Computed values

When Mg<sub>2</sub>RhAlIn<sub>2</sub> (space group C2/m) is calculated with PBEsol (remark: doubtful: the cell and its end members may not have kept one structure), the energy of mixing from Mg2RhAl3 and Mg2RhIn3 in the R-3m structure is 16.78 meV/atom.